Computed values

When RbKHgBr4 (P21/m) is calculated with r²SCAN+rVV10, the 4p-projected electron count per Rb site in the occupied bands is 6.0, the mean energy of the filled rubidium 4p states measured from the valence band edge is -9.45 eV, the 3p-projected electron count per K site in the occupied bands is 6.0, the mean energy of the filled potassium 3p states measured from the valence band edge is -12.16 eV, the 5d-projected electron count per Hg site in the occupied bands is 10 and the mean energy of the filled mercury 5d states measured from the valence band edge is -5.64 eV.